DFT results

Within optB88-vdW, the (110) Ca2YAg surface (space group P4mm, No. 99) (d_slab = 5.2 Å) is found to have a work function of 2.86 eV.

Within GAM, a (110) film of Sr2PdAg (approximately 13 Å thick, with Au on the outermost Ag sites) is found to have a work function of 2.61 eV.

Within DFT-LDA, the (10-10) surface of CaTaN2 (space group R-3m) (5.4 Å film) is found to have a work function of 3.90 eV.

Within HSE06 hybrid DFT, a (110) film of IrPtGe4 (approximately 8 Å thick, with Co on the outermost Ir sites) is found to have a work function of 4.84 eV.

Within DFT (PBEsol), the (11-20) La4Zn3Ga surface (space group R-3m, No. 166) (d_slab = 10.4 Å) is found to have a work function of 2.87 eV.

the (100) SrCoRuGe2 surface (space group I-4m2, No. 119) (d_slab = 4.1 Å) was studied in r2SCAN+rVV10, where its work function equals 3.73 eV.

Within r2SCAN meta-GGA, a (0001) film of TaRh3 (about 11 Å thick, with Co for the outermost Rh) is found to have a work function of 4.67 eV.

the (100) Pt2Cu5Ge surface (space group Pbam, No. 55) (d_slab = 13.1 Å) was studied in DFT (PBEsol), where its work function equals 4.72 eV.

A (100) film of ZrPd2Cu (~8 Å thick ({110} of the parent tetragonal lattice), outermost Cu replaced by Ag) was studied in DFT (PBEsol), where its work function equals 4.31 eV.

the (11-20) HgP2 surface (space group Cm, No. 8) (d_slab = 8.3 Å) was studied in HISS+SOC (remark: doubtful), where its work function equals 4.80 eV.

the (001) AuCu3In surface (space group Imma, No. 74) (d_slab = 12.7 Å) was studied in DFT-LDA, where its work function equals 4.48 eV.

A neutral S vacancy (next to 1 Nb and 2 V) in a sheet of VMoNbS6 (27-atom cell) was studied in DFT (PBEsol), where its work function equals 5.64 eV.